{"formula": "Li2SiSe3", "sg": "#36", "xc": "r2SCAN shifted to the HSE06 gap", "direct absorption onset at α = 1 μm⁻¹ [eV]": 3.51, "calculated excess of the optical onset over the energy gap [eV]": 0.23, "direct absorption onset at α = 10 μm⁻¹ [eV]": 3.91, "α_dir(589 nm) [per μm]": 0.00, "photovoltaic efficiency limit of a 0.5 μm film from direct optical transitions [%]": 1.1}
{"formula": "Ba2OF2", "sg": "#72", "xc": "r2SCAN shifted to the HSE06 gap", "direct absorption onset at α = 1 μm⁻¹ [eV]": 4.63, "calculated excess of the optical onset over the energy gap [eV]": 0.33, "direct absorption onset at α = 10 μm⁻¹ [eV]": 5.75, "α_dir(589 nm) [per μm]": 0.00, "photovoltaic efficiency limit of a 0.5 μm film from direct optical transitions [%]": 0.0}
{"formula": "Mn3In2Br8", "sg": "#12", "xc": "r2SCAN+U+rVV10 shifted to the HSE06 gap", "direct absorption onset at α = 1 μm⁻¹ [eV]": 3.84, "calculated excess of the optical onset over the energy gap [eV]": 0.13, "direct absorption onset at α = 10 μm⁻¹ [eV]": 4.04, "α_dir(589 nm) [per μm]": 0.00, "photovoltaic efficiency limit of a 0.5 μm film from direct optical transitions [%]": 0.2}
{"formula": "AcBrClF", "sg": "#160", "xc": "r2SCAN+rVV10 shifted to the HSE06 gap", "direct absorption onset at α = 1 μm⁻¹ [eV]": 6.02, "calculated excess of the optical onset over the energy gap [eV]": 0.30, "direct absorption onset at α = 10 μm⁻¹ [eV]": 6.83, "α_dir(589 nm) [per μm]": 0.00, "photovoltaic efficiency limit of a 0.5 μm film from direct optical transitions [%]": 0.0}
{"formula": "C19H15N3O", "sg": "#2", "xc": "r2SCAN+rVV10 shifted to the HSE06 gap", "direct absorption onset at α = 1 μm⁻¹ [eV]": 3.95, "calculated excess of the optical onset over the energy gap [eV]": 0.01, "direct absorption onset at α = 10 μm⁻¹ [eV]": 4.83, "α_dir(589 nm) [per μm]": 0.00, "photovoltaic efficiency limit of a 0.5 μm film from direct optical transitions [%]": 0.0}
{"formula": "ZnCrSnF6", "sg": "#9", "xc": "r2SCAN+U shifted to the HSE06 gap", "direct absorption onset at α = 1 μm⁻¹ [eV]": 4.09, "calculated excess of the optical onset over the energy gap [eV]": 0.23, "direct absorption onset at α = 10 μm⁻¹ [eV]": 5.93, "α_dir(589 nm) [per μm]": 0.00, "photovoltaic efficiency limit of a 0.5 μm film from direct optical transitions [%]": 0.0}
{"formula": "CsKGa2Br8", "sg": "#148", "xc": "r2SCAN+rVV10 shifted to the HSE06 gap", "direct absorption onset at α = 1 μm⁻¹ [eV]": 4.97, "calculated excess of the optical onset over the energy gap [eV]": 0.03, "direct absorption onset at α = 10 μm⁻¹ [eV]": 5.38, "α_dir(589 nm) [per μm]": 0.00, "photovoltaic efficiency limit of a 0.5 μm film from direct optical transitions [%]": 0.0}
{"formula": "Sr2BN2F", "sg": "#62", "xc": "r2SCAN shifted to the HSE06 gap", "direct absorption onset at α = 1 μm⁻¹ [eV]": 4.59, "calculated excess of the optical onset over the energy gap [eV]": 0.85, "direct absorption onset at α = 10 μm⁻¹ [eV]": 4.76, "α_dir(589 nm) [per μm]": 0.00, "photovoltaic efficiency limit of a 0.5 μm film from direct optical transitions [%]": 0.0}
{"formula": "C18H16Cl2N2O10", "sg": "#2", "xc": "r2SCAN+rVV10 shifted to the HSE06 gap", "direct absorption onset at α = 1 μm⁻¹ [eV]": 2.93, "calculated excess of the optical onset over the energy gap [eV]": 0.11, "direct absorption onset at α = 10 μm⁻¹ [eV]": 3.98, "α_dir(589 nm) [per μm]": 0.00, "photovoltaic efficiency limit of a 0.5 μm film from direct optical transitions [%]": 2.4}
{"formula": "CoSiO3 orthopyroxene", "xc": "r2SCAN+U shifted to the HSE06 gap", "direct absorption onset at α = 1 μm⁻¹ [eV]": 4.29, "calculated excess of the optical onset over the energy gap [eV]": 0.01, "direct absorption onset at α = 10 μm⁻¹ [eV]": 6.37, "α_dir(589 nm) [per μm]": 0.00, "photovoltaic efficiency limit of a 0.5 μm film from direct optical transitions [%]": 0.0}
{"formula": "chloromenite (Cu9O2(SeO3)4Cl6)", "xc": "r2SCAN shifted to the HSE06 gap", "direct absorption onset at α = 1 μm⁻¹ [eV]": 2.88, "calculated excess of the optical onset over the energy gap [eV]": 0.12, "direct absorption onset at α = 10 μm⁻¹ [eV]": 3.42, "α_dir(589 nm) [per μm]": 0.00, "photovoltaic efficiency limit of a 0.5 μm film from direct optical transitions [%]": 4.5}
{"formula": "Tl2HfSi2O7", "sg": "#11", "xc": "r2SCAN shifted to the HSE06 gap", "direct absorption onset at α = 1 μm⁻¹ [eV]": 5.03, "calculated excess of the optical onset over the energy gap [eV]": 0.04, "direct absorption onset at α = 10 μm⁻¹ [eV]": 5.22, "α_dir(589 nm) [per μm]": 0.00, "photovoltaic efficiency limit of a 0.5 μm film from direct optical transitions [%]": 0.0}